{"compound": "K4CrO4(NO3)2", "space_group": "P21/c", "method": "r²SCAN shifted to the HSE06 gap", "onset of direct absorption at 1 per μm [eV]": 4.78, "theoretical onset above band gap [eV]": 0.05, "onset of direct absorption at 10 per μm [eV]": 4.97, "direct absorption at 589 nm [per μm]": 0.00, "efficiency of an ideal solar cell 0.5 μm thick by direct absorption [%]": 0.0}
{"compound": "C22H23ClN2O3", "space_group": "No. 1", "method": "r²SCAN+rVV10 shifted to the HSE06 gap", "onset of direct absorption at 1 per μm [eV]": 4.17, "theoretical onset above band gap [eV]": 0.05, "onset of direct absorption at 10 per μm [eV]": 5.13, "direct absorption at 589 nm [per μm]": 0.00, "efficiency of an ideal solar cell 0.5 μm thick by direct absorption [%]": 0.0}
{"compound": "NaLiNpO4", "space_group": "Imma", "method": "r²SCAN shifted to the HSE06 gap", "onset of direct absorption at 1 per μm [eV]": 4.36, "theoretical onset above band gap [eV]": 0.77, "onset of direct absorption at 10 per μm [eV]": 4.88, "direct absorption at 589 nm [per μm]": 0.00, "efficiency of an ideal solar cell 0.5 μm thick by direct absorption [%]": 0.2}
{"compound": "AgNiSO4F", "space_group": "No. 2", "method": "r²SCAN+U shifted to the HSE06 gap", "onset of direct absorption at 1 per μm [eV]": 4.93, "theoretical onset above band gap [eV]": 0.12, "onset of direct absorption at 10 per μm [eV]": 6.50, "direct absorption at 589 nm [per μm]": 0.00, "efficiency of an ideal solar cell 0.5 μm thick by direct absorption [%]": 0.0}